Calculated properties

r²SCAN+rVV10 predicts that the band of the bend of SiH bonded to two Si (the higher in wavenumber of 2 such; one mode per cell) at the reacting site after the step H* + H* → H2(g) (with both atoms from the first of two neighbouring top atoms that aren't dimerised (SiH-H and SiH-H); each site atom also has an outer H) on Si(001)-2x1 with a chemisorbed H layer (slab model with a cell area of 2.4 nm²) (remark: not checked against measurements; this method's intensities are noisy on Si and Ge, and weak ones by twofold or more; the product may have lower forms) has an infrared intensity per cell for polarization perpendicular to the surface of 0.0 km/mol.

DFT (PBEsol) predicts that the band of the bend of OH bonded to two Hf (the highest in wavenumber of 5 such; 2 modes per cell) at the reacting site after the step (O)2HfCl2* + H2O → (O)2HfCl(OH)* + HCl (earlier: HfCl4 binds at O-H and loses Cl as HCl, then the grafted group loses Cl as HCl to another O-H) on hydroxylated monoclinic HfO2(-111), with 2.3 terminal OH and 2.3 bridging OH per nm² (1.3 nm² cell) (remark: not checked against measurements; the product may have lower forms) has an infrared intensity per cell for polarization perpendicular to the surface of 0.5 km/mol.

DFT (PBEsol) gives the band of the C-H stretch of CH3 bonded to N (the 3rd highest in wavenumber of 3 such; one mode per cell) at the reacting site after the step Hf(NEtMe)4 → Hf(NEtMe)3* + NEtMe* on bare beta-Si₃N₄ (0001) (slab model with a cell area of 1.5 nm²) (remark: not checked against measurements; the product may have lower forms) an infrared intensity per cell for polarization perpendicular to the surface of 13 km/mol.

rev-vdW-DF2 gives the band of the symmetric Mo-Cl stretch of Cl bonded to Mo (one mode per cell) at the reacting site before the step O-MoCl4* + H2O + H2O → O-MoCl3(OH)* + HCl + H2O (earlier: MoCl5 binds at O-H and loses Cl as HCl) on (101) surface of α-cristobalite SiO₂ with 4.9 Q³ silanols/nm² (slab model with a cell area of 1.6 nm²) (remark: not checked against measurements) an infrared intensity per cell for polarization perpendicular to the surface of 18 km/mol.

rev-vdW-DF2 gives the band of the Si-O stretch of O bonded to two Al and Si (mixed with the skeletal bend at Si bonded to three C and O; one mode per cell) at the reacting site after the step O-H* + SiMe3(NMe2) → O-SiMe3* + HNMe2 on hydroxylated α-Al₂O₃(0001) with a bridging OH density of 15.3 nm⁻² (slab model with a cell area of 1.4 nm²) (remark: not checked against measurements; the product may have lower forms) an infrared intensity per cell for polarization perpendicular to the surface of 160 km/mol.

rev-vdW-DF2 predicts that the band of the antisymmetric Al-N stretch of NH bonded to three Al (mixed with the skeletal bend at NH bonded to three Al; skeletal bend at Al bonded to four N; 9 modes per cell) on AlN(10-10), with one NH2 on each top Al and one H on each top N (0.9 nm² cell) (remark: not checked against measurements) has an infrared intensity per cell for polarization perpendicular to the surface of 3.4 km/mol.

DFT (PBEsol) predicts that the band of the bend of NH bonded to C and two Cu (the 3rd highest in wavenumber of 4 such; one mode per cell) at the reacting site after the step aniline → NHPh* + H* (aniline dissociates at a bond to H) on clean Cu(111) surface (slab model with a cell area of 0.9 nm²) (remark: not checked against measurements; the product may have lower forms) has an infrared intensity per cell for polarization perpendicular to the surface of 7.4 km/mol.

DFT (PBEsol) gives the band of the Mo-O stretch of OH bonded to Mo and Zn (mixed with the skeletal bend at Zn bonded to four O; bend of OH bonded to three Zn; one mode per cell) at the reacting site after the step O-H* + MoO2Cl2 → O-MoO2Cl* + HCl on hydroxylated wurtzite ZnO(0001), with 5.6 bridging OH per nm² (1.1 nm² cell) (remark: not checked against measurements; the slab has an unscreened polarization field; the product may have lower forms) an infrared intensity per cell for polarization perpendicular to the surface of 0.0 km/mol.

DFT (PBEsol) predicts that the band of the symmetric Si-H stretch of SiH3 bonded to Si (one mode per cell) at the reacting site after the step SiH4(g) → SiH3* + H* (at the two atoms of one dimer (bare Si and bare Si)) on clean Si0.75Ge0.25(001)-2×1 (slab model with a cell area of 2.4 nm²) (remark: not checked against measurements; the product may have lower forms) has an infrared intensity per cell for polarization perpendicular to the surface of 9.2 km/mol.

DFT (PBEsol) predicts that the band of the antisymmetric C-H stretch of CH3 bonded to Si (2 modes per cell) at the reacting site before the step Cl* + SiMe3* → SiMe3Cl (earlier: SiMe3Cl dissociates at its bond to Cl) on clean Ru(0001) surface (slab model with a cell area of 1.0 nm²) (remark: not checked against measurements) has an infrared intensity per cell for polarization perpendicular to the surface of 1.9 km/mol.

DFT (PBEsol) gives the band of the Ga-Cl stretch of Cl bonded to Ga (one mode per cell) at the reacting site after the step HfCl4 → HfCl3* + Cl* on bare GaAs(110) (slab model with a cell area of 1.4 nm²) (remark: not checked against measurements; the product may have lower forms; rough, from few k-points) an infrared intensity per cell, sum of the two in-plane polarizations of 76 km/mol.

DFT (PBEsol) gives the band of the C-H stretch of CH bonded to three C (4 modes per cell) at the reacting site after the step C-H* + MoO2Cl2 → C-MoO2Cl* + HCl on diamond(111), with one H on each top C atom (0.9 nm² cell) (remark: not checked against measurements; the product may have lower forms) an infrared intensity per cell for polarization perpendicular to the surface of 5.8 km/mol.

DFT (PBEsol) predicts that the band of the O-H stretch of OH bonded to three In (one mode per cell) at the reacting site after the step O-H* + MoO2Cl2 → O-MoO2Cl* + HCl on hydroxylated bixbyite-phase In₂O₃(111) with 3.4 × 10¹⁴ bridging OH per cm² (slab model with a cell area of 1.8 nm²) (remark: not checked against measurements; noisy force constants; the product may have lower forms) has an infrared intensity per cell for polarization perpendicular to the surface of 21 km/mol.

DFT (PBEsol) predicts that the band of the antisymmetric C-H stretch of CH3 bonded to N (the lower in wavenumber of 2 such; 9 modes per cell) at the reacting site after the step O-H* + Hf(NMe2)4 → O-Hf(NMe2)3* + HNMe2 on Ge(100)-(2×1), with one OH and one H on each dimer, and every OH on the same side of the row (1.3 nm² cell) (remark: not checked against measurements; the product may have lower forms; rough, from few k-points) has an infrared intensity per cell, sum of the two in-plane polarizations of 400 km/mol.

DFT (PBEsol) gives the band of the antisymmetric C-H stretch of CH3 bonded to N (the lower in wavenumber of 2 such; 9 modes per cell) at the reacting site after the step Si-H* + Hf(NMe2)4 → Si-Hf(NMe2)3* + HNMe2 on Si₀.₅Ge₀.₅(100)-(2×1):H (one H bonded to each dimer atom) (slab model with a cell area of 1.2 nm²) (remark: not checked against measurements; one random arrangement of the alloy; the product may have lower forms; rough, from few k-points) an infrared intensity per cell, sum of the two in-plane polarizations of 340 km/mol.

DFT (PBEsol) gives the band of the Ga-O stretch of OH bonded to Ga (mixed with the antisymmetric Ga-N stretch of NH bonded to three Ga; skeletal bend at NH bonded to three Ga; 6 modes per cell) on GaN(101̄0) passivated with one OH group on every outermost Ga and one H atom on every outermost N (slab model with a cell area of 1.0 nm²) (remark: not checked against measurements) an infrared intensity per cell for polarization perpendicular to the surface of 110 km/mol.